Computed values

Formula; Case; Method; Remark; E_ads of the unreacted molecule (negative = bound) [eV]; Reaction energy from separated reactants to separated products [eV]; Reaction energy from separated reactants to adsorbed products, before desorption [eV]; Desorption energy of the gaseous product [eV]
strained Si(001)-2x1:H (−1.5% in-plane, negative for compression); "reaction BH3(g) + H* → BH2* + H2(g) (exchange with a surface group; the two bonds swap partners) at a surface Si atom, 2.29 nm² cell"; HSE06-D3(BJ)//r²SCAN+rVV10; not checked against measurements; -0.93; -0.05; -0.09; 0.04